First-principles data

r2SCAN gives an Ir2ZrAl(2 1 1) slab in P4/mmm a surface energy per unit area of 2.00 J/m2.
r2SCAN predicts that a KMg2V4Si8O24(0 0 1) slab in C2/m has a surface energy per unit area of 0.03 J/m2.
r2SCAN gives a ZrAl2Ge(1 1 2) slab in Pmma a surface energy per unit area of 1.08 J/m2.
r²SCAN+rVV10 gives a NaSnN(20-21) slab in P63mc (remark: may be polar) a surface energy per unit area of 1.01 J/m2.
r²SCAN+rVV10 gives the (110) surface of BaCuInS3 in Pna21 a surface energy per unit area of 0.42 J/m2.
r2SCAN gives a LiScRh4Ga2(12-38) slab in R-3m a surface energy per unit area of 1.98 J/m2.
r2SCAN gives a Sc2Hf3O3(0001) slab in P63/mmc a surface energy per unit area of 0.88 J/m2.
r2SCAN predicts that a ScCu24Al7(1 1 0) slab in Pm-3m has a surface energy per unit area of 1.75 J/m2.